First-principles data

formula & case & theory & ground-state spin multiplicity \\
\hline
gaseous SbS & name: antimony monosulfide & ωB97M-V//ωB97X-D3(BJ) & 2 \\